DFT results

1. Mg3SSeTe in Imm2: DFT-PBE G_VRH 15.87 GPa, Young's modulus (Voigt–Reuss–Hill average) 42.47 GPa, Hill-averaged Poisson ratio 0.338, longitudinal sound speed in the polycrystalline material 4.617 km s⁻¹, polycrystalline shear wave velocity 2.285 km s⁻¹